{"compound": "scheelite-type hafnium germanate", "method": "DFT-PBEsol", "energy at which optical absorption first reaches 10 per micrometre [eV]": 4.649, "reflectance (589 nm) [%]": 14.60, "index of refraction n for 589 nm light": 2.237, "extinction coefficient κ (λ = 589 nm)": 0.000, "index of refraction n for 193 nm light": 2.978, "extinction coefficient κ (λ = 193 nm)": 0.785}
{"compound": "cubic strontium titanium trioxide", "experimental value": "refractive index = 2.409 (cubic, at 589 nm, synthetic)", "method": "vdW-DF-cx", "energy at which optical absorption first reaches 10 per micrometre [eV]": 2.577, "reflectance (589 nm) [%]": 24.10, "index of refraction n for 589 nm light": 2.929, "extinction coefficient κ (λ = 589 nm)": 0.029, "index of refraction n for 193 nm light": 1.902, "extinction coefficient κ (λ = 193 nm)": 0.727}
{"compound": "CuBSeS", "space_group": "I212121", "system": "1 + 1 superlattice", "method": "TASK", "energy at which optical absorption first reaches 10 per micrometre [eV]": 3.249, "reflectance (589 nm) [%]": 24.18, "index of refraction n for 589 nm light": 2.935, "extinction coefficient κ (λ = 589 nm)": 0.000, "index of refraction n for 193 nm light": 2.496, "extinction coefficient κ (λ = 193 nm)": 0.959}
{"compound": "Rb₂Sn₂AsBi", "space_group": "P3m1, no. 156", "method": "HSE12s", "energy at which optical absorption first reaches 10 per micrometre [eV]": 1.596, "reflectance (589 nm) [%]": 35.82, "index of refraction n for 589 nm light": 3.769, "extinction coefficient κ (λ = 589 nm)": 0.864, "index of refraction n for 193 nm light": 0.652, "extinction coefficient κ (λ = 193 nm)": 1.573}